Computed values

With WC, we obtain for ZrNb4Mn5 (P4/mmm) a density of states within about 0.2 eV of the Fermi level of 0.577 states/eV per atom. With DFT-HSE06, we obtain for a (11-20) slab of Cu3Al (P3m1) (5.3 Å thick film) a density of states within about 0.2 eV of the Fermi level of 0.323 states/eV per atom. With EV93, we obtain for the (010) surface of MgLa3Pt2AuIn2 (Amm2) (13.2 Å film) a density of states within about 0.2 eV of the Fermi level of 0.757 states/eV per atom. Calculations on a (110) slab of La2Fe2P2N (C2/m) (3.5 Å thick film) with DFT-PBEsol yield a density of states within about 0.2 eV of the Fermi level of 0.791 states/eV per atom. With DFT-HSE06, we obtain for a (100) slab of TiNb2Mo3 (Cmm2) (9.5 Å thick film) a density of states within about 0.2 eV of the Fermi level of 0.764 states/eV per atom. With DFT-PBEsol, we obtain for the (0001) surface of ScFe6Ge4 (R-3m) (13.1 Å film) (remark: not the ground state) a density of states within about 0.2 eV of the Fermi level of 0.951 states/eV per atom, a spin polarisation near the Fermi level of -26.10 % and a largest spin moment on one atom of 2.057 μB. With DFT-HSE06, we obtain for a (100) slab of nickel disulphide (Pnnm) (9.0 Å thick film) a density of states within about 0.2 eV of the Fermi level of 0.582 states/eV per atom. Calculations on a (101) slab of RbMnP (P4/nmm) (14.5 Å thick film) with DFT-r2SCAN (remark: doubtful) yield a density of states within about 0.2 eV of the Fermi level of 0.530 states/eV per atom and a spin polarisation near the Fermi level of -11.75 %.